- ordered CdS0.5Se0.5 (space group P-4m2), fixed Hg2SSe cell: DFT-PBEsol (remark: without LO-TO splitting) highest Γ-point phonon frequency 239 cm^-1
- NaCuTaNbO6 (space group R3): DFT (LDA) enthalpy of formation -2.54 eV/atom